[vdW-DF] intermetallic IrCoCuAl [F4̄3m, no. 216], (1 1 0) facet, t_film = 8.2 Å: work function = 4.70 eV
[MEAM (force field)] intermetallic TiNi₃Al₄ [I4/mmm, no. 139] (remark: doubtful: it relaxed to a cell whose proportions differ from the given one's by over 8%): bulk modulus = 149 GPa
[r²SCAN] magnesium copper oxide (MgCu₆O₈) [Fm3̄m, no. 225], neutral Cu vacancy (V_Cu), periodic cell with 30 atoms: mean outward shift of the defect site's first shell of neighbours = 0.183 Å, largest shift of a host atom = 0.183 Å
[PBEsol] intermetallic NbAu₂ [P6/mmm, no. 191], substitutional Pd on the Nb site (Pd_Nb), substitution level 1/9: density of states within about 0.4 eV of the Fermi level = 0.442 states/eV per atom
[r²SCAN] intermetallic MoMnFeAl [F4̄3m, no. 216], substitutional Ti on the Mn site (Ti_Mn), substitution level 1/8: lattice constant a = 6.057 Å, mean distance from the doped site to its 8 nearest neighbours = 2.646 Å, change in volume per atom = 12.99 %
[LDA] ruthenium phosphide (Ru₃P₂) [P3̄m1, no. 164], neutral antisite Ru on the P sublattice (Ru_P), periodic cell with 30 atoms: density of states within about 0.4 eV of the Fermi level = 0.593 states/eV per atom
[r²SCAN] TiAl3-type Pd3In [I4/mmm], Li substituting for In, 1 in 8: density of states within about 0.4 eV of the Fermi level = 0.626 states/eV per atom
[r²SCAN] Co₆BSi₂ [P6̄2m, no. 189], neutral Si vacancy (V_Si), supercell size: 27 atoms, reference: pure elements: defect formation energy = 2.08 eV
[rev-vdW-DF2] copper vanadium sulfide (Cu₂VS₄) [P4̄2m, no. 111]: calculated band gap = 0.00 eV
[HSE06] francium rubidium bromide (Fr₄RbBr₅) [Immm, no. 71], (0 1 0) facet, t_film = 10.9 Å: electron affinity = 1.39 eV
[PBEsol] HgAlSCl [P3m1, no. 156], (112̄0) facet, t_film = 3.6 Å: electron affinity = 2.96 eV
[PBEsol] Fe3Co2 [P4/mmm], (110) surface, 7.9 Å film: mean distance to the nearest neighbour = 2.379 Å, distance between the film's outermost nuclei = 6.006 Å, shortest distance between two atoms = 2.330 Å